WC predicts that rock-salt YN (space group Fm-3m) has a bulk elastic modulus of 175 GPa.

EAM (force field) gives Co2PdPtCu4 (space group P4mm) a bulk elastic modulus of 135 GPa.

PET-OMAD-S (machine-learned potential) gives Ta₂NbP₃ (space group P6̄m2) a bulk elastic modulus of 190 GPa.

r2SCAN meta-GGA predicts that simple cubic Bi (space group Pm3̄m) has a bulk elastic modulus of 50 GPa. In the lab, Bi (R-3m) shows a bulk modulus of 32 GPa (298 K).